First-principles data

Compound, Space group, Case, Method, Remark, Result
HCOOH adsorbate on 4H-SiC(0001) with a complete Si–H termination layer, -, "non-dissociative adsorption, θ = 1.02 nm⁻²", r²SCAN+rVV10, not checked against measurements, E_ads (negative for stable adsorption) -0.18 eV
"tetragonal (P42/nmc) HfO2 co-doped with Gd on 6.25% and Si on 3.12% of the cation sites, with compensating vacancies on 1.56% of the O sites", -, "fully relaxed, single Hf29Gd2SiO63 SQS", HSE06 hybrid DFT, "not checked against measurements; the tetragonal cell is distorted, and is tetragonal only on average; the cell is held, and may deform if free", average ion-clamped dielectric constant ε_∞ 4.35
zinc-blende indium phosphide, -, "Sn dopant on an In site (Sn_{In}), q = +1", GGA-PBEsol, -, direction-independent on-site spring constant k of tin 10.4 eV/Å²
hafnon (hafnium silicate), -, "H in an interstitial position (H_{i}), charge-state-specific ground-state geometry", DD-r²SCAN, not checked against measurements, "lowest principal value of the defect elastic dipole, q = -1, Fermi energy at the valence-band maximum (expansion positive) -3.0 eV; intermediate principal value of the force dipole tensor (elastic dipole, positive for dilation of the crystal) in the -1 charge state, E_F at the valence band top 4.5 eV; highest principal component of the elastic dipole tensor, P_max (charge state -1, Fermi level at the valence band maximum, positive for expansion of the host) 14.0 eV"
polar orthorhombic (Pca21) Hf0.5Zr0.5O2 with Sc on 3.12% of the cation sites and Ta on 3.12% of the cation sites, -, "stress-free, one quasi-random Hf15Zr15ScTaO64 cell, uniform polarization reversal through the tetragonal structure", r²SCAN+rVV10, -, average anion displacement relative to the cations 0.572 angstrom; effective anion charge averaged over the switching path -1.96 e
ordered Hf0.5Zr0.5O2, "Pc, #7", "Ta_{i} migration, an ordered alloy, path: the lowest for long-range travel along one line, charge +2", GGA-PBEsol, a rival form or path lies close; not checked against measurements, activation volume for migration (positive when the barrier increases with pressure) 3.0 Å^3
amorphous In-Ga-Zn oxide (In:Ga:Zn = 3:1:2), -, "In atom (neighbours O at 2.15, 2.17, 2.17, 2.21, 2.24 and 2.31 Å; nearest metal Zn at 3.14 Å; 4.86 Å from the defect) at an O vacancy (charge +1; the missing O was bonded to 2 In and 1 Ga; nearest metals Ga at 1.7 Å, In at 2.2 Å, In at 2.4 Å, Ga at 3.2 Å and Zn at 3.4 Å)", r2SCAN meta-GGA, a learned potential made the glass; it may ionize in a larger cell; this form is never the stable one in HSE06, spin-up minus spin-down s-electron count in the atomic PAW sphere 0.002 electrons; p-orbital spin population in the atom's PAW sphere 0.001 electrons; d component of the site-projected spin magnetisation (PAW sphere) 0.001 electrons
(0001) surface of β-Si3N4 covered by 6.0 NH2 and 6.0 NH per nm², -, "reaction N-Hf(NEtMe)3* + NH3 + NH3 → N-Hf(NH2)(NEtMe)2* + HNEtMe + NH3 (co-reactant's ligand exchange; following N-H* + Hf(NEtMe)4 → N-Hf(NEtMe)3* + HNEtMe; the grafted Hf is bonded to one NH and one NH2 of the surface), 1.50 nm² supercell", transition-state theory on RPBE//r²SCAN+rVV10, r2SCAN+rVV10 missed its lab check on barriers; the products lie above the transition state, log10 k_ads→TS (k in s⁻¹) at 100 °C -0.1; log10 k_ads→TS (k in s⁻¹) at 200 °C 2.4
alpha-quartz silica, -, "Cr_{i} migration, path: the lowest for long-range travel along one line, charge 0", GGA-PBEsol, a rival form or path lies close; the supercell may bias an open shell's anisotropy; not checked against measurements, "lowest principal value of the migration dipole tensor, P_saddle − ⟨P_ground⟩ with the ground state averaged over its orientations (positive when it dilates the lattice) -8.9 eV; middle eigenvalue of ΔP = P_saddle − ⟨P_ground state⟩, with ⟨ ⟩ the average over orientations (positive for lattice expansion) -1.0 eV; largest eigenvalue of ΔP_ij = P_ij(saddle) − ⟨P_ij(ground state)⟩ averaged over orientations (positive for lattice expansion) 0.9 eV"
the reaction SiH3CH2CHCH2* → SiH2CH2CHCH2* + H* on Si-terminated IrSi(011) (axes b < a < c), -, -, harmonic transition-state theory on RPBE//rev-vdW-DF2, a pose with a barely broken bond is lower; it probably has a faster way to split, log10 of the forward rate coefficient in s⁻¹ at 200 °C 6.8; log10 of the forward rate coefficient in s⁻¹ at 300 °C 7.7; log10 of the forward rate coefficient in s⁻¹ at 400 °C 8.2
wurtzite zinc oxide, "P63mc, #186", "N in an interstitial position (N_{i}), M_tot = 0 μ_B at q = +3, M_tot = 1 μ_B at q = +2", HSE06 + one-dimensional multiphonon theory, "the same atoms are lower as another defect; one charge is never the lowest (negative U); the carrier changes its orbital on the way; the repulsion is overstated; such values missed their lab check badly, and real capture can be far faster", "σ_p(T = 300 K) for direct multiphonon capture of a hole at a defect of charge +2 2.1e-21 cm²; σ_p(T = 150 K) for direct multiphonon capture of a hole at a defect of charge +2 6e-24 cm²; σ_p(T = 450 K) for direct multiphonon capture of a hole at a defect of charge +2 2.9e-20 cm²; C_p (300 K, direct multiphonon capture, defect charge q = +2 before capture) 1.9e-14 cm³/s; activation energy of the hole capture cross section near 300 K for charge state +2 0.19 eV"
interstitial H in amorphous In-Ga-Zn oxide (In:Ga:Zn = 2:1:2), -, "161-atom sample no. 2, Fermi level at the conduction band minimum, against ½H2", HSE06 (relaxed in HSE06), a learned potential made the glass; not checked against measurements; includes a lasting rearrangement of the glass, energy of formation at the most favourable site as a hydroxyl group with two neighbouring trapped electrons (charge -1) 0.27 eV